Relaxed structures from a DFT study of these cases:
- a 2-atom Bi cluster on bare wurtzite ZnO(10-10)
- a single Bi adatom on bare wurtzite ZnO(10-10)
- a 3-atom Bi cluster on bare wurtzite ZnO(10-10)
- a 4-atom Bi cluster on bare wurtzite ZnO(10-10)

They can include metastable forms and reference structures, such as a clean host or a free molecule. Learned potentials proposed many of the starting structures, and made any amorphous part.

A slab (Bi2O64Zn64), relaxed in rev-vdW-DF2 with the first 64 atoms held:
130
Lattice="12.9027 0 0 0 10.3924 0 0 0 27.8" pbc="T T F"
O 1.607 1.972 2
O 4.833 1.972 2
O 8.059 1.972 2
O 11.284 1.972 2
O 1.607 7.168 2
O 4.833 7.168 2
O 8.059 7.168 2
O 11.284 7.168 2
Zn 1.607 0.163 2.344
Zn 4.833 0.163 2.344
Zn 8.059 0.163 2.344
Zn 11.284 0.163 2.344
Zn 1.607 5.359 2.344
Zn 4.833 5.359 2.344
Zn 8.059 5.359 2.344
Zn 11.284 5.359 2.344
Zn 3.22 2.578 2.815
Zn 6.446 2.578 2.815
Zn 9.671 2.578 2.815
Zn 12.897 2.578 2.815
Zn 3.22 7.774 2.815
Zn 6.446 7.774 2.815
Zn 9.671 7.774 2.815
Zn 12.897 7.774 2.815
O 3.22 4.541 2.964
O 6.446 4.541 2.964
O 9.671 4.541 2.964
O 12.897 4.541 2.964
O 3.22 9.737 2.964
O 6.446 9.737 2.964
O 9.671 9.737 2.964
O 12.897 9.737 2.964
O 3.22 1.941 4.765
O 6.446 1.941 4.765
O 9.671 1.941 4.765
O 12.897 1.941 4.765
O 3.22 7.137 4.765
O 6.446 7.137 4.765
O 9.671 7.137 4.765
O 12.897 7.137 4.765
Zn 3.22 5.179 4.878
Zn 6.446 5.179 4.878
Zn 9.671 5.179 4.878
Zn 12.897 5.179 4.878
Zn 3.22 10.376 4.878
Zn 6.446 10.376 4.878
Zn 9.671 10.376 4.878
Zn 12.897 10.376 4.878
Zn 1.607 2.556 5.675
Zn 4.833 2.556 5.675
Zn 8.059 2.556 5.675
Zn 11.284 2.556 5.675
Zn 1.607 7.752 5.675
Zn 4.833 7.752 5.675
Zn 8.059 7.752 5.675
Zn 11.284 7.752 5.675
O 1.607 4.53 5.758
O 4.833 4.53 5.758
O 8.059 4.53 5.758
O 11.284 4.53 5.758
O 1.607 9.726 5.758
O 4.833 9.726 5.758
O 8.059 9.726 5.758
O 11.284 9.726 5.758
O 8.033 1.929 7.562
O 11.31 1.929 7.562
O 1.582 1.96 7.617
O 4.857 1.96 7.617
Zn 7.999 5.161 7.627
Zn 11.343 5.161 7.627
O 1.605 7.117 7.59
O 4.835 7.117 7.59
O 8.04 7.14 7.584
O 11.303 7.14 7.584
Zn 1.601 5.125 7.693
Zn 4.84 5.124 7.693
Zn 8.044 10.345 7.666
Zn 11.299 10.345 7.666
Zn 1.603 10.361 7.672
Zn 4.837 10.361 7.672
O 9.671 4.509 8.428
Zn 9.671 2.514 8.485
Zn 3.22 2.565 8.523
Zn 0.007 7.773 8.524
Zn 3.22 7.762 8.507
Zn 6.433 7.772 8.524
Zn 9.671 7.789 8.456
Zn 6.492 2.555 8.596
Zn 12.85 2.555 8.596
O 0 9.744 8.642
O 3.22 9.739 8.616
O 6.44 9.744 8.642
O 9.671 9.742 8.594
O 3.22 4.542 8.652
O 6.465 4.544 8.683
O 12.878 4.544 8.683
Zn 9.672 5.101 10.232
O 9.671 1.996 10.345
O 9.671 7.079 10.37
Zn 9.671 0.042 10.543
O 3.22 1.952 10.476
O 6.527 1.993 10.539
O 12.815 1.993 10.539
O 3.22 7.128 10.451
O 6.464 7.101 10.461
O 12.878 7.101 10.461
Zn 6.464 0.003 10.616
Zn 12.878 0.003 10.616
Zn 3.22 5.149 10.633
Zn 6.49 5.125 10.644
Zn 12.853 5.125 10.643
Zn 3.22 10.359 10.589
Zn 1.582 2.73 11.145
Zn 4.857 2.73 11.145
Zn 1.593 7.942 11.101
Zn 4.848 7.943 11.101
Zn 8.09 7.944 11.07
Zn 11.252 7.944 11.07
O 1.598 9.766 11.443
O 4.842 9.767 11.443
O 8.089 9.753 11.436
O 11.254 9.753 11.436
O 1.581 4.567 11.491
O 4.859 4.566 11.491
O 8.217 4.579 11.507
O 11.126 4.578 11.508
Zn 8.155 2.478 11.589
Zn 11.187 2.478 11.588
Bi 9.671 4.872 13.206
Bi 9.671 2.05 13.887

A slab (Bi3O64Zn64), relaxed in r2SCAN+rVV10 with the first 64 atoms held:
131
Lattice="12.9027 0 0 0 10.3924 0 0 0 27.8" pbc="T T F"
O 1.607 1.972 2
O 4.833 1.972 2
O 8.059 1.972 2
O 11.284 1.972 2
O 1.607 7.168 2
O 4.833 7.168 2
O 8.059 7.168 2
O 11.284 7.168 2
Zn 1.607 0.163 2.344
Zn 4.833 0.163 2.344
Zn 8.059 0.163 2.344
Zn 11.284 0.163 2.344
Zn 1.607 5.359 2.344
Zn 4.833 5.359 2.344
Zn 8.059 5.359 2.344
Zn 11.284 5.359 2.344
Zn 3.22 2.578 2.815
Zn 6.446 2.578 2.815
Zn 9.671 2.578 2.815
Zn 12.897 2.578 2.815
Zn 3.22 7.774 2.815
Zn 6.446 7.774 2.815
Zn 9.671 7.774 2.815
Zn 12.897 7.774 2.815
O 3.22 4.541 2.964
O 6.446 4.541 2.964
O 9.671 4.541 2.964
O 12.897 4.541 2.964
O 3.22 9.737 2.964
O 6.446 9.737 2.964
O 9.671 9.737 2.964
O 12.897 9.737 2.964
O 3.22 1.941 4.765
O 6.446 1.941 4.765
O 9.671 1.941 4.765
O 12.897 1.941 4.765
O 3.22 7.137 4.765
O 6.446 7.137 4.765
O 9.671 7.137 4.765
O 12.897 7.137 4.765
Zn 3.22 5.179 4.878
Zn 6.446 5.179 4.878
Zn 9.671 5.179 4.878
Zn 12.897 5.179 4.878
Zn 3.22 10.376 4.878
Zn 6.446 10.376 4.878
Zn 9.671 10.376 4.878
Zn 12.897 10.376 4.878
Zn 1.607 2.556 5.675
Zn 4.833 2.556 5.675
Zn 8.059 2.556 5.675
Zn 11.284 2.556 5.675
Zn 1.607 7.752 5.675
Zn 4.833 7.752 5.675
Zn 8.059 7.752 5.675
Zn 11.284 7.752 5.675
O 1.607 4.53 5.758
O 4.833 4.53 5.758
O 8.059 4.53 5.758
O 11.284 4.53 5.758
O 1.607 9.726 5.758
O 4.833 9.726 5.758
O 8.059 9.726 5.758
O 11.284 9.726 5.758
O 1.599 1.948 7.575
O 4.842 1.948 7.575
O 8.056 1.933 7.574
O 11.288 1.933 7.575
Zn 1.599 5.162 7.627
Zn 4.84 5.162 7.627
Zn 8.064 5.169 7.635
Zn 11.28 5.169 7.635
O 1.592 7.131 7.552
O 4.849 7.131 7.552
O 8.047 7.148 7.589
O 11.296 7.147 7.589
Zn 8.076 10.349 7.634
Zn 11.267 10.348 7.634
Zn 1.581 10.374 7.6
Zn 4.86 10.373 7.601
Zn 3.221 2.598 8.428
Zn 12.89 2.608 8.449
Zn 3.221 7.776 8.392
Zn 6.453 2.608 8.45
Zn 9.671 2.583 8.45
O 3.219 4.545 8.541
Zn 0.018 7.764 8.492
Zn 6.422 7.764 8.492
Zn 9.671 7.787 8.454
O 3.22 9.748 8.486
O 9.672 4.545 8.566
O 6.448 4.564 8.574
O 12.895 4.564 8.577
O 6.443 9.735 8.557
O 9.672 9.75 8.607
O 12.901 9.736 8.557
O 3.221 7.176 10.249
Zn 3.221 -0.001 10.297
O 3.22 1.947 10.373
O 9.672 1.944 10.383
O 0.012 1.951 10.389
O 6.431 1.951 10.387
Zn 3.221 5.209 10.442
O 0.05 7.197 10.436
O 6.388 7.195 10.436
O 9.671 7.166 10.389
Zn 6.51 10.384 10.414
Zn 12.832 10.384 10.413
Zn 6.446 5.209 10.503
Zn 9.672 5.192 10.499
Zn 12.896 5.212 10.505
Zn 9.67 10.372 10.558
Zn 1.616 2.817 10.978
Zn 4.827 2.804 10.997
Zn 8.059 2.788 10.978
Zn 11.284 2.788 10.975
Zn 8.046 7.954 11.009
Zn 11.294 7.956 11.009
O 1.623 4.624 11.337
O 4.817 4.616 11.332
O 8.054 4.597 11.333
O 11.289 4.596 11.334
Zn 1.693 7.747 11.278
Zn 4.747 7.754 11.277
O 1.627 9.774 11.294
O 4.813 9.772 11.289
O 8.032 9.774 11.389
O 11.311 9.776 11.389
Bi 1.722 10.002 13.466
Bi 4.736 10.033 13.464
Bi 3.233 7.433 13.811

A slab (Bi3O64Zn64), relaxed in r2SCAN+rVV10 with the first 64 atoms held:
131
Lattice="12.9027 0 0 0 10.3924 0 0 0 27.8" pbc="T T F"
O 1.607 1.972 2
O 4.833 1.972 2
O 8.059 1.972 2
O 11.284 1.972 2
O 1.607 7.168 2
O 4.833 7.168 2
O 8.059 7.168 2
O 11.284 7.168 2
Zn 1.607 0.163 2.344
Zn 4.833 0.163 2.344
Zn 8.059 0.163 2.344
Zn 11.284 0.163 2.344
Zn 1.607 5.359 2.344
Zn 4.833 5.359 2.344
Zn 8.059 5.359 2.344
Zn 11.284 5.359 2.344
Zn 3.22 2.578 2.815
Zn 6.446 2.578 2.815
Zn 9.671 2.578 2.815
Zn 12.897 2.578 2.815
Zn 3.22 7.774 2.815
Zn 6.446 7.774 2.815
Zn 9.671 7.774 2.815
Zn 12.897 7.774 2.815
O 3.22 4.541 2.964
O 6.446 4.541 2.964
O 9.671 4.541 2.964
O 12.897 4.541 2.964
O 3.22 9.737 2.964
O 6.446 9.737 2.964
O 9.671 9.737 2.964
O 12.897 9.737 2.964
O 3.22 1.941 4.765
O 6.446 1.941 4.765
O 9.671 1.941 4.765
O 12.897 1.941 4.765
O 3.22 7.137 4.765
O 6.446 7.137 4.765
O 9.671 7.137 4.765
O 12.897 7.137 4.765
Zn 3.22 5.179 4.878
Zn 6.446 5.179 4.878
Zn 9.671 5.179 4.878
Zn 12.897 5.179 4.878
Zn 3.22 10.376 4.878
Zn 6.446 10.376 4.878
Zn 9.671 10.376 4.878
Zn 12.897 10.376 4.878
Zn 1.607 2.556 5.675
Zn 4.833 2.556 5.675
Zn 8.059 2.556 5.675
Zn 11.284 2.556 5.675
Zn 1.607 7.752 5.675
Zn 4.833 7.752 5.675
Zn 8.059 7.752 5.675
Zn 11.284 7.752 5.675
O 1.607 4.53 5.758
O 4.833 4.53 5.758
O 8.059 4.53 5.758
O 11.284 4.53 5.758
O 1.607 9.726 5.758
O 4.833 9.726 5.758
O 8.059 9.726 5.758
O 11.284 9.726 5.758
O 8.046 1.938 7.556
O 11.3 1.934 7.551
O 1.593 1.952 7.589
O 4.84 1.95 7.586
Zn 1.624 5.15 7.635
Zn 4.816 5.152 7.636
Zn 8.035 5.175 7.605
Zn 11.309 5.174 7.605
O 1.606 7.127 7.573
O 4.834 7.128 7.573
O 8.052 7.143 7.574
O 11.294 7.142 7.574
Zn 1.612 10.365 7.635
Zn 4.826 10.364 7.635
Zn 8.051 10.36 7.628
Zn 11.294 10.357 7.628
Zn 9.677 2.585 8.396
Zn 6.438 7.8 8.444
Zn 9.675 7.792 8.427
Zn 3.216 2.591 8.456
Zn 6.463 2.572 8.484
Zn 12.87 2.568 8.497
O 9.671 4.556 8.5
Zn 0.003 7.8 8.45
Zn 3.219 7.776 8.454
O 9.672 9.739 8.54
O 6.45 4.543 8.565
O 12.894 4.54 8.561
O 3.221 4.553 8.609
O 3.219 9.74 8.569
O 6.443 9.757 8.573
O 12.9 9.756 8.575
O 9.686 1.982 10.255
Zn 9.68 5.196 10.319
Zn 9.681 0.016 10.44
O 3.215 1.971 10.392
O 6.485 1.997 10.425
O 12.838 1.997 10.435
Zn 0.054 5.181 10.421
Zn 6.388 5.19 10.427
O 3.221 7.139 10.386
O 6.465 7.149 10.384
O 9.672 7.145 10.374
O 12.885 7.143 10.385
Zn 6.436 0.014 10.5
Zn 12.899 0.014 10.503
Zn 3.219 10.39 10.501
Zn 3.22 5.174 10.565
Zn 1.589 2.756 11.015
Zn 4.836 2.764 11.015
Zn 1.608 7.982 10.982
Zn 4.833 7.981 10.98
Zn 8.066 8.027 10.958
Zn 11.284 7.995 10.997
Zn 8.139 2.552 11.225
Zn 11.208 2.538 11.322
O 8.082 4.556 11.304
O 11.268 4.567 11.308
O 1.601 9.791 11.337
O 4.836 9.79 11.337
O 8.075 9.832 11.329
O 11.271 9.807 11.335
O 1.581 4.576 11.394
O 4.862 4.582 11.397
Bi 8.199 4.694 13.487
Bi 11.203 4.85 13.476
Bi 9.829 2.192 13.806

A slab (Bi3O64Zn64, net moment 1 μB), relaxed in r2SCAN+rVV10 with the first 64 atoms held:
131
Lattice="12.9027 0 0 0 10.3924 0 0 0 27.8" pbc="T T F"
O 1.607 1.972 2
O 4.833 1.972 2
O 8.059 1.972 2
O 11.284 1.972 2
O 1.607 7.168 2
O 4.833 7.168 2
O 8.059 7.168 2
O 11.284 7.168 2
Zn 1.607 0.163 2.344
Zn 4.833 0.163 2.344
Zn 8.059 0.163 2.344
Zn 11.284 0.163 2.344
Zn 1.607 5.359 2.344
Zn 4.833 5.359 2.344
Zn 8.059 5.359 2.344
Zn 11.284 5.359 2.344
Zn 3.22 2.578 2.815
Zn 6.446 2.578 2.815
Zn 9.671 2.578 2.815
Zn 12.897 2.578 2.815
Zn 3.22 7.774 2.815
Zn 6.446 7.774 2.815
Zn 9.671 7.774 2.815
Zn 12.897 7.774 2.815
O 3.22 4.541 2.964
O 6.446 4.541 2.964
O 9.671 4.541 2.964
O 12.897 4.541 2.964
O 3.22 9.737 2.964
O 6.446 9.737 2.964
O 9.671 9.737 2.964
O 12.897 9.737 2.964
O 3.22 1.941 4.765
O 6.446 1.941 4.765
O 9.671 1.941 4.765
O 12.897 1.941 4.765
O 3.22 7.137 4.765
O 6.446 7.137 4.765
O 9.671 7.137 4.765
O 12.897 7.137 4.765
Zn 3.22 5.179 4.878
Zn 6.446 5.179 4.878
Zn 9.671 5.179 4.878
Zn 12.897 5.179 4.878
Zn 3.22 10.376 4.878
Zn 6.446 10.376 4.878
Zn 9.671 10.376 4.878
Zn 12.897 10.376 4.878
Zn 1.607 2.556 5.675
Zn 4.833 2.556 5.675
Zn 8.059 2.556 5.675
Zn 11.284 2.556 5.675
Zn 1.607 7.752 5.675
Zn 4.833 7.752 5.675
Zn 8.059 7.752 5.675
Zn 11.284 7.752 5.675
O 1.607 4.53 5.758
O 4.833 4.53 5.758
O 8.059 4.53 5.758
O 11.284 4.53 5.758
O 1.607 9.726 5.758
O 4.833 9.726 5.758
O 8.059 9.726 5.758
O 11.284 9.726 5.758
O 1.619 7.127 7.545
O 11.273 7.125 7.539
O 1.602 1.949 7.568
O 4.832 1.934 7.57
O 8.078 1.937 7.571
O 11.274 1.932 7.554
Zn 1.607 5.158 7.639
Zn 4.834 5.173 7.64
Zn 8.062 5.167 7.643
Zn 11.281 5.158 7.636
O 8.076 7.147 7.587
O 4.817 7.153 7.588
Zn 4.844 10.349 7.638
Zn 1.625 10.375 7.604
Zn 8.05 10.354 7.635
Zn 11.259 10.361 7.608
Zn 3.216 2.599 8.444
Zn 6.458 2.578 8.446
Zn 12.893 7.738 8.44
Zn 9.696 2.609 8.484
Zn 12.868 2.594 8.459
O 6.445 4.541 8.549
O 12.897 4.54 8.531
Zn 9.714 7.728 8.525
Zn 3.18 7.761 8.505
Zn 6.451 7.784 8.454
O 3.213 9.735 8.545
O 9.671 9.703 8.528
O 12.899 9.714 8.455
O 3.224 4.555 8.561
O 9.671 4.566 8.564
O 6.446 9.747 8.581
O 12.897 1.907 10.33
O 12.868 7.133 10.276
Zn 0.002 10.353 10.271
O 3.208 1.937 10.37
O 6.447 1.938 10.373
O 9.69 1.931 10.361
O 3.144 7.19 10.436
O 6.45 7.158 10.382
Zn 3.266 10.365 10.421
Zn 9.603 10.37 10.381
Zn 9.725 5.148 10.532
Zn 3.203 5.205 10.502
Zn 6.456 5.182 10.491
Zn 12.85 5.162 10.473
O 9.764 7.15 10.456
Zn 6.447 10.361 10.542
Zn 1.572 2.772 10.959
Zn 4.83 2.78 10.954
Zn 8.084 2.764 10.965
Zn 4.813 7.932 10.996
Zn 8.104 7.912 11.002
O 11.295 9.758 11.231
O 11.303 4.442 11.317
O 1.588 4.579 11.303
O 4.827 4.59 11.299
O 8.067 4.578 11.308
O 1.588 9.746 11.271
O 8.079 9.739 11.339
Zn 11.306 2.568 11.359
Zn 1.491 7.689 11.36
Zn 11.376 7.754 11.415
O 4.811 9.756 11.352
Bi 11.335 0.257 13.237
Bi 1.401 10.112 13.429
Bi 12.867 7.547 13.799

A slab (Bi3O64Zn64), relaxed in r2SCAN+rVV10 with the first 64 atoms held:
131
Lattice="12.9027 0 0 0 10.3924 0 0 0 27.8" pbc="T T F"
O 1.607 1.972 2
O 4.833 1.972 2
O 8.059 1.972 2
O 11.284 1.972 2
O 1.607 7.168 2
O 4.833 7.168 2
O 8.059 7.168 2
O 11.284 7.168 2
Zn 1.607 0.163 2.344
Zn 4.833 0.163 2.344
Zn 8.059 0.163 2.344
Zn 11.284 0.163 2.344
Zn 1.607 5.359 2.344
Zn 4.833 5.359 2.344
Zn 8.059 5.359 2.344
Zn 11.284 5.359 2.344
Zn 3.22 2.578 2.815
Zn 6.446 2.578 2.815
Zn 9.671 2.578 2.815
Zn 12.897 2.578 2.815
Zn 3.22 7.774 2.815
Zn 6.446 7.774 2.815
Zn 9.671 7.774 2.815
Zn 12.897 7.774 2.815
O 3.22 4.541 2.964
O 6.446 4.541 2.964
O 9.671 4.541 2.964
O 12.897 4.541 2.964
O 3.22 9.737 2.964
O 6.446 9.737 2.964
O 9.671 9.737 2.964
O 12.897 9.737 2.964
O 3.22 1.941 4.765
O 6.446 1.941 4.765
O 9.671 1.941 4.765
O 12.897 1.941 4.765
O 3.22 7.137 4.765
O 6.446 7.137 4.765
O 9.671 7.137 4.765
O 12.897 7.137 4.765
Zn 3.22 5.179 4.878
Zn 6.446 5.179 4.878
Zn 9.671 5.179 4.878
Zn 12.897 5.179 4.878
Zn 3.22 10.376 4.878
Zn 6.446 10.376 4.878
Zn 9.671 10.376 4.878
Zn 12.897 10.376 4.878
Zn 1.607 2.556 5.675
Zn 4.833 2.556 5.675
Zn 8.059 2.556 5.675
Zn 11.284 2.556 5.675
Zn 1.607 7.752 5.675
Zn 4.833 7.752 5.675
Zn 8.059 7.752 5.675
Zn 11.284 7.752 5.675
O 1.607 4.53 5.758
O 4.833 4.53 5.758
O 8.059 4.53 5.758
O 11.284 4.53 5.758
O 1.607 9.726 5.758
O 4.833 9.726 5.758
O 8.059 9.726 5.758
O 11.284 9.726 5.758
O 1.605 1.931 7.574
O 4.834 1.931 7.574
O 8.049 1.948 7.575
O 11.293 1.948 7.574
Zn 1.612 5.167 7.635
Zn 4.828 5.168 7.635
Zn 8.05 5.161 7.628
Zn 11.292 5.162 7.628
O 1.597 7.147 7.587
O 4.844 7.147 7.588
O 8.043 7.132 7.552
O 11.299 7.132 7.552
Zn 1.625 10.346 7.636
Zn 4.815 10.346 7.636
Zn 8.032 10.373 7.603
Zn 11.311 10.373 7.603
Zn 0.003 2.604 8.45
Zn 6.436 2.604 8.449
Zn 9.672 2.591 8.43
Zn 9.671 7.789 8.385
Zn 3.22 2.584 8.452
O 9.671 4.54 8.539
Zn 3.22 7.782 8.457
Zn 6.468 7.767 8.49
Zn 12.876 7.766 8.489
O 9.671 9.76 8.499
O 3.22 4.547 8.57
O 6.443 4.561 8.576
O 12.9 4.561 8.575
O 3.22 9.746 8.61
O 6.45 9.739 8.564
O 12.893 9.738 8.564
O 9.671 7.186 10.24
Zn 9.67 10.39 10.321
O 3.22 1.944 10.384
O 9.671 1.949 10.38
O 6.465 1.952 10.389
O 12.876 1.952 10.389
Zn 9.672 5.22 10.432
O 3.22 7.165 10.395
O 6.491 7.196 10.431
O 12.853 7.194 10.43
Zn 0.05 10.384 10.425
Zn 6.39 10.384 10.425
Zn 0.004 5.21 10.503
Zn 3.22 5.19 10.505
Zn 6.436 5.213 10.502
Zn 3.22 10.373 10.561
Zn 1.605 2.781 10.982
Zn 4.834 2.782 10.981
Zn 8.065 2.826 10.975
Zn 11.276 2.823 10.98
Zn 1.601 7.962 11.015
Zn 4.84 7.962 11.015
O 1.603 4.591 11.34
O 4.837 4.592 11.339
O 8.075 4.635 11.332
O 11.268 4.633 11.332
Zn 8.136 7.732 11.275
Zn 11.207 7.736 11.265
O 8.079 9.76 11.31
O 11.262 9.76 11.309
O 1.579 9.781 11.397
O 4.86 9.781 11.396
Bi 8.166 9.911 13.494
Bi 11.176 9.896 13.496
Bi 9.655 7.313 13.762

A slab (Bi3O64Zn64, net moment 1 μB), relaxed in r2SCAN+rVV10 with the first 64 atoms held:
131
Lattice="12.9027 0 0 0 10.3924 0 0 0 27.8" pbc="T T F"
O 1.607 1.972 2
O 4.833 1.972 2
O 8.059 1.972 2
O 11.284 1.972 2
O 1.607 7.168 2
O 4.833 7.168 2
O 8.059 7.168 2
O 11.284 7.168 2
Zn 1.607 0.163 2.344
Zn 4.833 0.163 2.344
Zn 8.059 0.163 2.344
Zn 11.284 0.163 2.344
Zn 1.607 5.359 2.344
Zn 4.833 5.359 2.344
Zn 8.059 5.359 2.344
Zn 11.284 5.359 2.344
Zn 3.22 2.578 2.815
Zn 6.446 2.578 2.815
Zn 9.671 2.578 2.815
Zn 12.897 2.578 2.815
Zn 3.22 7.774 2.815
Zn 6.446 7.774 2.815
Zn 9.671 7.774 2.815
Zn 12.897 7.774 2.815
O 3.22 4.541 2.964
O 6.446 4.541 2.964
O 9.671 4.541 2.964
O 12.897 4.541 2.964
O 3.22 9.737 2.964
O 6.446 9.737 2.964
O 9.671 9.737 2.964
O 12.897 9.737 2.964
O 3.22 1.941 4.765
O 6.446 1.941 4.765
O 9.671 1.941 4.765
O 12.897 1.941 4.765
O 3.22 7.137 4.765
O 6.446 7.137 4.765
O 9.671 7.137 4.765
O 12.897 7.137 4.765
Zn 3.22 5.179 4.878
Zn 6.446 5.179 4.878
Zn 9.671 5.179 4.878
Zn 12.897 5.179 4.878
Zn 3.22 10.376 4.878
Zn 6.446 10.376 4.878
Zn 9.671 10.376 4.878
Zn 12.897 10.376 4.878
Zn 1.607 2.556 5.675
Zn 4.833 2.556 5.675
Zn 8.059 2.556 5.675
Zn 11.284 2.556 5.675
Zn 1.607 7.752 5.675
Zn 4.833 7.752 5.675
Zn 8.059 7.752 5.675
Zn 11.284 7.752 5.675
O 1.607 4.53 5.758
O 4.833 4.53 5.758
O 8.059 4.53 5.758
O 11.284 4.53 5.758
O 1.607 9.726 5.758
O 4.833 9.726 5.758
O 8.059 9.726 5.758
O 11.284 9.726 5.758
O 11.284 1.923 7.536
O 1.599 1.94 7.564
O 4.833 1.938 7.57
O 8.067 1.94 7.564
Zn 1.614 5.155 7.633
Zn 8.051 5.154 7.633
Zn 11.284 5.171 7.614
O 1.599 7.128 7.563
O 4.833 7.124 7.564
O 8.067 7.128 7.563
O 11.284 7.135 7.554
Zn 11.284 10.348 7.637
Zn 1.607 10.358 7.641
Zn 4.833 10.352 7.645
Zn 8.059 10.358 7.641
Zn 4.833 5.146 7.651
Zn 3.216 7.772 8.443
Zn 6.45 7.772 8.444
Zn 3.21 2.575 8.455
Zn 6.456 2.575 8.455
Zn 9.701 2.555 8.468
Zn 12.867 2.553 8.47
O 9.684 4.528 8.524
O 12.885 4.527 8.523
Zn 9.683 7.787 8.452
Zn 12.886 7.79 8.452
O 3.213 4.538 8.565
O 6.452 4.538 8.565
O 3.218 9.733 8.553
O 6.448 9.733 8.553
O 9.671 9.741 8.553
O 12.897 9.743 8.554
O 9.722 1.969 10.348
O 9.683 7.1 10.337
O 12.885 7.101 10.336
O 3.208 1.94 10.375
O 6.459 1.94 10.375
O 12.847 1.97 10.352
Zn 0.035 5.136 10.392
Zn 9.63 5.135 10.393
O 3.208 7.128 10.363
O 6.459 7.127 10.363
Zn 3.206 5.159 10.52
Zn 6.459 5.159 10.52
Zn 3.21 10.363 10.502
Zn 6.456 10.362 10.502
Zn 9.698 10.389 10.491
Zn 12.871 10.389 10.493
Zn 1.57 2.721 11.002
Zn 4.834 2.746 10.98
Zn 8.098 2.718 11.003
Zn 4.833 7.942 10.961
Zn 1.581 7.951 10.96
Zn 8.085 7.952 10.961
Zn 11.284 7.859 11.157
O 1.579 4.547 11.335
O 8.085 4.544 11.335
O 4.833 4.56 11.319
O 11.284 9.702 11.316
O 1.585 9.761 11.308
O 4.833 9.754 11.302
O 8.081 9.761 11.309
O 11.285 4.544 11.37
Zn 11.284 2.521 11.47
Bi 11.287 5.708 13.212
Bi 11.259 1.335 13.841
Bi 11.257 3.776 15.337

A slab (Bi3O64Zn64, net moment 1 μB), relaxed in PBEsol with the first 64 atoms held:
131
Lattice="12.9027 0 0 0 10.3924 0 0 0 27.8" pbc="T T F"
O 1.607 1.972 2
O 4.833 1.972 2
O 8.059 1.972 2
O 11.284 1.972 2
O 1.607 7.168 2
O 4.833 7.168 2
O 8.059 7.168 2
O 11.284 7.168 2
Zn 1.607 0.163 2.344
Zn 4.833 0.163 2.344
Zn 8.059 0.163 2.344
Zn 11.284 0.163 2.344
Zn 1.607 5.359 2.344
Zn 4.833 5.359 2.344
Zn 8.059 5.359 2.344
Zn 11.284 5.359 2.344
Zn 3.22 2.578 2.815
Zn 6.446 2.578 2.815
Zn 9.671 2.578 2.815
Zn 12.897 2.578 2.815
Zn 3.22 7.774 2.815
Zn 6.446 7.774 2.815
Zn 9.671 7.774 2.815
Zn 12.897 7.774 2.815
O 3.22 4.541 2.964
O 6.446 4.541 2.964
O 9.671 4.541 2.964
O 12.897 4.541 2.964
O 3.22 9.737 2.964
O 6.446 9.737 2.964
O 9.671 9.737 2.964
O 12.897 9.737 2.964
O 3.22 1.941 4.765
O 6.446 1.941 4.765
O 9.671 1.941 4.765
O 12.897 1.941 4.765
O 3.22 7.137 4.765
O 6.446 7.137 4.765
O 9.671 7.137 4.765
O 12.897 7.137 4.765
Zn 3.22 5.179 4.878
Zn 6.446 5.179 4.878
Zn 9.671 5.179 4.878
Zn 12.897 5.179 4.878
Zn 3.22 10.376 4.878
Zn 6.446 10.376 4.878
Zn 9.671 10.376 4.878
Zn 12.897 10.376 4.878
Zn 1.607 2.556 5.675
Zn 4.833 2.556 5.675
Zn 8.059 2.556 5.675
Zn 11.284 2.556 5.675
Zn 1.607 7.752 5.675
Zn 4.833 7.752 5.675
Zn 8.059 7.752 5.675
Zn 11.284 7.752 5.675
O 1.607 4.53 5.758
O 4.833 4.53 5.758
O 8.059 4.53 5.758
O 11.284 4.53 5.758
O 1.607 9.726 5.758
O 4.833 9.726 5.758
O 8.059 9.726 5.758
O 11.284 9.726 5.758
O 11.274 7.127 7.547
O 4.832 1.935 7.573
O 8.077 1.938 7.575
O 11.274 1.935 7.561
O 1.602 1.95 7.572
Zn 1.606 5.158 7.643
Zn 4.835 5.173 7.644
Zn 8.062 5.165 7.648
Zn 11.281 5.157 7.641
O 1.618 7.129 7.552
O 8.075 7.145 7.59
O 4.814 7.153 7.593
Zn 4.845 10.349 7.641
Zn 1.627 10.376 7.608
Zn 8.049 10.354 7.639
Zn 11.26 10.361 7.613
Zn 3.217 2.603 8.45
Zn 6.457 2.58 8.453
Zn 9.694 2.608 8.494
Zn 12.869 2.597 8.467
O 12.896 4.545 8.549
Zn 9.711 7.729 8.533
Zn 12.893 7.735 8.456
Zn 3.18 7.762 8.516
Zn 6.45 7.784 8.46
O 9.67 9.706 8.538
O 12.901 9.714 8.466
O 6.445 4.544 8.561
O 3.223 4.561 8.574
O 9.671 4.566 8.578
O 3.215 9.737 8.555
O 6.446 9.749 8.593
O 12.899 1.912 10.347
O 12.87 7.134 10.301
Zn 0.009 10.357 10.282
O 3.211 1.944 10.381
O 6.446 1.939 10.385
O 9.686 1.935 10.382
O 6.447 7.157 10.392
Zn 3.278 10.373 10.431
Zn 9.592 10.375 10.393
Zn 3.204 5.209 10.522
Zn 6.455 5.184 10.509
Zn 12.85 5.163 10.497
O 9.759 7.145 10.469
O 3.141 7.193 10.456
Zn 9.724 5.144 10.551
Zn 6.448 10.363 10.558
Zn 4.832 2.8 10.947
Zn 1.576 2.791 10.954
Zn 8.079 2.784 10.96
Zn 8.101 7.926 10.995
Zn 4.814 7.951 10.99
O 11.293 9.764 11.228
O 1.589 4.59 11.338
O 4.827 4.602 11.33
O 8.065 4.59 11.34
O 1.599 9.759 11.284
Zn 11.306 2.573 11.364
O 11.303 4.449 11.352
Zn 1.491 7.704 11.386
Zn 11.366 7.764 11.419
O 8.076 9.745 11.368
O 4.815 9.767 11.382
Bi 11.353 0.238 13.247
Bi 1.411 10.134 13.445
Bi 12.835 7.604 13.81
